Calculated properties

When AlCr [Fd3̄m, no. 227] is calculated with DFT-r2SCAN, the enthalpy of formation is -0.17 eV/atom.
When V₅BaO₈ [P4/m, no. 83] is calculated with DFT-HSE06 (remark: doubtful: it includes the strain energy of another functional's geometry), the enthalpy of formation is -2.47 eV/atom.
We ran DFT-r2SCAN on AlCo₄U [F4̄3m, no. 216] and found that its enthalpy of formation is -0.06 eV/atom.
When GaIn₂SbAs₄ [I4̄2m, no. 121] is calculated with DFT-PBEsol, the enthalpy of formation is -0.02 eV/atom.